At the RS-DDH level, Ga substituting for In in MgInAlTe4 (I-4) (1 in 5) shows a computed max. energy gap near EF of 2.184 eV and a computed gap between the highest occupied and lowest unoccupied levels of 2.184 eV. At the r2SCAN+D3(BJ) level, InGaAs2 (I-42m) shows a computed max. energy gap near EF of 0.479 eV and a computed gap between the highest occupied and lowest unoccupied levels of 0.479 eV. As measured, Ga0.5In0.5As (alloy, F-43m) has a band gap of 0.81 eV. According to HSE06 hybrid DFT, the Cl_C defect in beta-carborundum (1/27 substitution) has a computed max. energy gap near EF of 1.837 eV and a computed gap between the highest occupied and lowest unoccupied levels of 0.000 eV. Experiment gives undoped SiC (3C, F-43m) a band gap of 2.39 eV. At the DD-r2SCANH level, a neutral B vacancy in CsBC4N4 (C2/c) (40-atom cell) shows a computed max. energy gap near EF of 5.418 eV, a computed gap between the highest occupied and lowest unoccupied levels of 3.318 eV, a net magnetic moment of the simulation cell (spin only) of 1 μ_B and a highest spin magnetic moment among all atomic sites of 0.176 μ_B. At the HSE06 hybrid DFT level, the neutral Mo_S defect (site 3 of 5) in trigonal Mo3S5Se (P3m1, no. 156) (36-atom host supercell) shows a computed max. energy gap near EF of 0.419 eV, a computed gap between the highest occupied and lowest unoccupied levels of 0.419 eV, a net magnetic moment of the simulation cell (spin only) of 2 μ_B and a highest spin magnetic moment among all atomic sites of 2.161 μ_B. At the DFT (PBEsol) level, InAl2P2As (P63mc) shows a computed max. energy gap near EF of 0.796 eV and a computed gap between the highest occupied and lowest unoccupied levels of 0.796 eV. At the HISS level, the N_S defect (site 1 of 3) in trigonal In5Ga3Se5S3 (P3m1, no. 156) (1/9 substitution) (remark: doubtful) shows a computed max. energy gap near EF of 0.786 eV, a net magnetic moment of the simulation cell (spin only) of 1 μ_B and a highest spin magnetic moment among all atomic sites of 0.502 μ_B. According to HSE06 hybrid DFT, the S_O defect (4-fold site) in hexagonal gadolinium sesquioxide (P-3m1, no. 164) (1/18 substitution) has a computed max. energy gap near EF of 4.467 eV, a computed gap between the highest occupied and lowest unoccupied levels of 4.467 eV, a net magnetic moment of the simulation cell (spin only) of 84 μ_B and a highest spin magnetic moment among all atomic sites of 6.944 μ_B. Experiment gives undoped Gd2O3 (bixbyite, Ia-3) a band gap of 5.3 eV. According to DFT (PBEsol), a neutral Ga vacancy (site 3 of 4) in In4Ga4P3As5 (Pm) (32-atom cell) has a computed max. energy gap near EF of 0.264 eV and a computed gap between the highest occupied and lowest unoccupied levels of 0.000 eV. At the HSE06 hybrid DFT level, a neutral O vacancy (site 1 of 2) in monoclinic BaCO3 (P21/m) (40-atom cell) shows a computed max. energy gap near EF of 4.407 eV and a computed gap between the highest occupied and lowest unoccupied levels of 4.407 eV. According to evGW0@r2SCAN, Pd substituting for Al in rhombohedral BiAlO3 (R3c) (1 in 8) has a computed max. energy gap near EF of 2.709 eV and a computed gap between the highest occupied and lowest unoccupied levels of 2.709 eV. At the HSE06 hybrid DFT level, a neutral Li interstitial in LaOH (R-3m) (24-atom cell) shows a computed max. energy gap near EF of 2.912 eV, a computed gap between the highest occupied and lowest unoccupied levels of 0.682 eV, a net magnetic moment of the simulation cell (spin only) of 1 μ_B and a highest spin magnetic moment among all atomic sites of 0.030 μ_B.